DFT results

We ran PET-OMAD-S (machine-learned potential) on PtCuAl6 (Pmmm) and found that its Voigt–Reuss–Hill shear modulus is 36.80 GPa, its E_VRH is 98.74 GPa and its ν_VRH is 0.342.
We ran DFT-PBEsol on the (010) surface of WCrO4 (Cmmm) (13.4 Å film) (remark: not the ground state) and found that its surface energy γ is 0.9 J m-2.
When tetragonal Ba2CuF2O2 (I4/mmm) is calculated with DFT-PBEsol, the density of states within about 0.4 eV of the Fermi energy is 0.120 states/eV per atom.
When orthorhombic Al8Ir2W (Immm) is calculated with MACE-MPA-0 (machine-learned potential), the enthalpy of formation is -0.5 eV/atom.
We ran r²SCAN+SOC on tetragonal Al2GaLa5 (I4/mcm) and found that its density of states within about 0.4 eV of the Fermi energy is 0.963 states/eV per atom.
We ran PBEsol+DMFT on tetragonal CrMn3V4 (P4/mmm) and found that its maximum PM-phase persistent d-shell moment is 0.256 μB and its largest instantaneous d-shell magnetic moment is 1.940 μB.
We ran hybrid DFT (HSE06) on a neutral As vacancy in K2PtAs2 (C2/c) (30-atom cell) and found that its calculated largest energy gap near the Fermi level is 0.267 eV and its calculated HOMO-LUMO energy gap ΔE_HL is 0.000 eV.
When tetragonal ordered CoIn0.2Al0.8 (101) (P4/mmm) (8.4 Å slab) is calculated with PET-OMat-S (machine-learned potential), the surface energy γ is 2.2 J m-2.